First-principles data

With r2SCAN+SOC, we obtain for the (100) surface of W2B3 (Imm2) (12.1 Å film) a density of states within about 0.2 eV of the Fermi level of 0.244 states/eV per atom.
With DFT-PBEsol, we obtain for a (10-10) film of Pd2AuCuSn4 (about 11 Å thick, with In for the outermost Sn) (remark: doubtful) a density of states within about 0.2 eV of the Fermi level of 0.387 states/eV per atom.
With DFT-PBEsol, we obtain for a (001)-oriented NbW surface (P4/nmm) (12.9-Å-thick slab) a density of states within about 0.2 eV of the Fermi level of 1.159 states/eV per atom.
Calculations on a (001)-oriented ZrAg4 surface (Immm) (21.8-Å-thick slab) with DFT-HSE06 yield a density of states within about 0.2 eV of the Fermi level of 0.384 states/eV per atom.
Calculations on a (110)-oriented Ti4Co5Ag surface (P4/mmm) (8.4-Å-thick slab) with DFT-PBEsol yield a density of states within about 0.2 eV of the Fermi level of 0.723 states/eV per atom.
Calculations on a (100)-oriented BaAuZnGa2 surface (I-4m2) (4.6-Å-thick slab) with N12 yield a density of states within about 0.2 eV of the Fermi level of 0.623 states/eV per atom.
Calculations on the (110) surface of ZrTaRu (I4mm) (11.3 Å film) with DFT-PBEsol yield a density of states within about 0.2 eV of the Fermi level of 0.839 states/eV per atom.
Calculations on a (100)-oriented slab of ScZrIn (roughly 8 Å in thickness, outermost In sites occupied by Ga) with DFT-HSE06 yield a density of states within about 0.2 eV of the Fermi level of 0.774 states/eV per atom.
Calculations on RhPtGe (F-43m) with DFT-HSE06 yield a density of states within about 0.2 eV of the Fermi level of 0.296 states/eV per atom and a mean Fermi velocity of 9.841 10⁵ m/s.
With EV93, we obtain for the (101) surface of Co2Pt3Cu (P4/mmm) (10.4 Å film) a density of states within about 0.2 eV of the Fermi level of 0.861 states/eV per atom, a spin polarisation near the Fermi level of -54.45 % and a largest spin moment on one atom of 2.065 μB.
With DFT-PBEsol, we obtain for a (001)-oriented Ir8Pd surface (I4/mmm) (7.7-Å-thick slab) a density of states within about 0.2 eV of the Fermi level of 1.337 states/eV per atom.
Calculations on a (101)-oriented Ir8Pt surface (I4/mmm) (10.4-Å-thick slab) with DFT-HSE06 yield a density of states within about 0.2 eV of the Fermi level of 0.855 states/eV per atom.
Calculations on a (110)-oriented MgSc3Fe2 surface (P4/mmm) (4.4-Å-thick slab) with DFT-PBEsol yield a density of states within about 0.2 eV of the Fermi level of 1.344 states/eV per atom.
With rev-vdW-DF2, we obtain for the (001) surface of PtPd4Cu4 (I4/mmm) (7.4 Å film) (remark: doubtful) a density of states within about 0.2 eV of the Fermi level of 0.929 states/eV per atom.
With DFT (LDA), we obtain for TaRh2 (Cmmm) a density of states within about 0.2 eV of the Fermi level of 0.502 states/eV per atom.
Calculations on a (110)-oriented AuAgSb surface (F-43m) (4.5-Å-thick slab) with DFT-HSE06 yield a density of states within about 0.2 eV of the Fermi level of 0.424 states/eV per atom.